Simulation summary

DFT-HSE06 predicts that Sr on Hf's site next to a vacancy of O in monoclinic HfO2 [P21/c] (on the O site with 3 Hf neighbours at a mean 2.08 Å, net spin 0 μB at charge 0 and 1 μB at charge -1) (remark: the host also self-traps holes; such values missed their lab check) has a 0 K emission peak width (FWHM) for capture of a VBM hole by the -1 charge state of 0.52 eV.